Calculated properties

With HSE06-D3(BJ) on r2SCAN+rVV10 geometries, we obtain for monolayer H-MoTe2 on a polar monolayer of CuInP2S6 (√3×√3 on 1×1 cells, rotated by 30°, the polar layer strained to fit, the polar layer's dipole away from H-MoTe2, which lies on its side without the Cu) (remark: not checked against measurements) an out-of-plane electrostatic potential difference Δφ, vacuum above minus below of -0.490 V.

Calculations on gaseous Ru(CH2CHCHCH2)(PhEt) (10 Pa in 100 Pa of N2, PhEt: ethylbenzene) with unimolecular rate theory on r2SCAN-D4//PBE0-D3(BJ) (remark: the same calculation in ωB97M-V missed its lab check on main-group rates) yield a log10 of the upper-bound overall first-order rate of one-step unimolecular decomposition in s⁻¹ at 100 °C of -23.5, a log10 of the upper-bound overall first-order rate of one-step unimolecular decomposition in s⁻¹ at 200 °C of -14.3, a log10 of the upper-bound overall first-order rate of one-step unimolecular decomposition in s⁻¹ at 300 °C of -8.4, a log10 of the upper-bound overall first-order rate of one-step unimolecular decomposition in s⁻¹ at 400 °C of -4.2 and a T at which k_uni,max = 0.01 s⁻¹ (upper bound, all one-step unimolecular decomposition channels) of 470 °C.

Calculations on bis(cyclopentadienyl)cobalt adsorbed on a full inhibitor layer of aniline (bound by aniline → C6H6N* + ½ H2; 5.4 per nm²), less one molecule per cell, on clean Cu(111) surface (1.48 nm² cell, gas at 10 Pa) with transition-state theory on rev-vdW-DF2//r2SCAN+rVV10 (remark: not checked against measurements; with estimated vibrations) yield a log₁₀ of the equilibrium fractional surface coverage of the undissociated molecule at 250 °C, reactions excluded of -5.9.

With ωB97M-V//ωB97X-D3(BJ), we obtain for the gas-phase reaction Ru(chd)(CO)2 + SiH3NHSiH3 → RuH(N(SiH3)2)(chd)(CO)2 (second reactant: a molecular model of an imide bridge; surface modeled: silicon nitride; chd: 1,3-cyclohexadiene) (remark: not checked against measurements; the new group bends back onto the metal, which a surface may not allow; a species has a lower, rearranged form) a heat of reaction ΔH at 298 K of -22.2 kJ/mol, a ΔrG(100 °C, 1 bar) of 51.4 kJ/mol, a ΔrG(200 °C, 1 bar) of 71.1 kJ/mol, a ΔrG(300 °C, 1 bar) of 90.5 kJ/mol and a ΔrG(400 °C, 1 bar) of 109.7 kJ/mol.

With CCSD(T)//ωB97X-D3(BJ), we obtain for the gas-phase dissociative ionization e⁻ + CrOCl3 → CrOCl2⁺ + Cl + 2 e⁻ (remark: not checked against measurements; some of this molecule's thresholds have a large triples correction; spin-contaminated) a thermochemical reaction threshold ΔE(0 K) of 12.74 eV.

With a collision-limit estimate on r2SCAN-D4//PBE0-D3(BJ), we obtain for the gas-phase reaction NbI5 → NbI4 + I (remark: not checked against measurements) an upper-bound log10 k(p→∞) at 200 °C, with k in s⁻¹ of 1.6, an upper-bound log10 k(p→∞) at 300 °C, with k in s⁻¹ of 4.2 and an upper-bound log10 k(p→∞) at 400 °C, with k in s⁻¹ of 6.1.

Calculations on CoSb2 (space group Pnnm) (r2SCAN structure, axes c < a < b) with r2SCAN meta-GGA yield a Sharvin conductance per unit area through the (111) plane of 0.360 ×10¹⁵ S/m².

Calculations on HfPdSi (space group Pnma) (r2SCAN structure, axes b < a < c) with r2SCAN+SOC (remark: its Fermi surface is small, so slight doping could change this greatly) yield a Sharvin conductance per unit area through the (111) plane of 0.0464 ×10¹⁵ S/m².